Simulation summary

At the r2SCAN+rVV10 level, KRhTe<sub>2</sub> (space group #164) shows a density of 5.94 g/cm³ and a cohesive energy of 3.68 eV/atom. At the DFT-r2SCAN level, Co2AlSi3 (space group P-4m2) shows a density of 4.87 g/cm³, an energy above competing phases of 45 meV/atom, a cohesive energy of 4.88 eV/atom and a states at Fermi level of 0.46 per eV per atom. At the DFT-r2SCAN level, Zn3AlPS3 (space group R3m) shows a density of 3.67 g/cm³, an energy above competing phases of 16 meV/atom and a cohesive energy of 3.44 eV/atom. Experiment gives YVO4 (I41/amd) a density of 4.22 g/cm³ (298 K). At the r2SCAN+rVV10 level, zircon-type YVO<sub>4</sub> shows a density of 4.28 g/cm³, an energy above competing phases of -194 meV/atom and a cohesive energy of 6.78 eV/atom. At the DFT-PBEsol level, TlAgTe (space group #62) shows a density of 9.08 g/cm³. At the DFT-r2SCAN level, NaAgO<sub>2</sub> (space group #62) shows a density of 5.27 g/cm³, an energy above competing phases of 46 meV/atom and a cohesive energy of 3.18 eV/atom. When PbBr2 (Pnma) is measured, the density is 6.67 g/cm³ and the cohesive energy is 166.3 kcal/mol. At the r2SCAN+rVV10 level, cotunnite-type PbBr2 (space group Pnma) shows a density of 6.73 g/cm³, an energy above competing phases of -393 meV/atom and a cohesive energy of 3.08 eV/atom. At the r2SCAN+rVV10 level, RbLiPb<sub>2</sub>Te<sub>3</sub> (space group #160) shows a density of 6.14 g/cm³, an energy above competing phases of 30 meV/atom and a cohesive energy of 3.10 eV/atom. According to DFT-r2SCAN, CaZn(SeCN)<sub>4</sub> (space group #1) has a density of 2.56 g/cm³ and a cohesive energy of 4.60 eV/atom. According to r2SCAN+D4, Sb<sub>3</sub>O<sub>5</sub>F<sub>3</sub> (space group #1) has a density of 5.11 g/cm³. According to r2SCAN+rVV10, Y<sub>3</sub>C<sub>2</sub> (space group #164) has a density of 4.60 g/cm³, an energy above competing phases of 13 meV/atom, a cohesive energy of 6.12 eV/atom and a states at Fermi level of 0.35 per eV per atom. According to r2SCAN+U, AgMnIO<sub>6</sub> (space group #149) has a density of 5.63 g/cm³ and an energy above competing phases of -16 meV/atom.